DFT results

compound  space group  case  method  remark  result
Ga2Al2Te5S  Cm  -  MACE-MPA-0+D3(BJ) (machine-learned potential)  doubtful: this method may have relaxed the cell to another structure than the given one  volume 27.2 Å³/atom
hexagonal Zr$_{2}$PtPdAl$_{2}$  P$\bar{6}$m2  -  PBEsol  -  volume 16.8 Å³/atom
NaCu3SSe  P3m1  -  PBEsol  -  bulk modulus 25 GPa
cubic CaTiF$_{6}$  Fm$\bar{3}$m  under uniaxial strain of -1% in the [110] direction  PBEsol  -  energy relative to the unstrained cell 0.187 meV/atom; uniaxial stress, positive in tension -0.344 GPa
cubic TiRu$_{2}$  Fd$\bar{3}$m  -  r2SCAN  -  density 9.163 g/cm³; mean distance to the nearest neighbour 2.666 Å; lattice constant a 7.130 Å; mean distance from the Ru site to its 6 nearest neighbours 2.521 Å
Pt4Rh6LiAu  I4/mmm  -  r2SCAN  -  lowest optical phonon at the zone centre (negative if imaginary) 65.19 cm⁻¹
NbMo2W  Ama2  -  WC  doubtful: it includes the strain energy of another functional's geometry  energy of mixing from Nb3W and Mo3W in the Pm-3n structure -28.25 meV/atom
rhombohedral ordered GaP$_{0.6}$Sb$_{0.4}$  R3m  -  PBEsol  -  energy of formation -0.22 eV/atom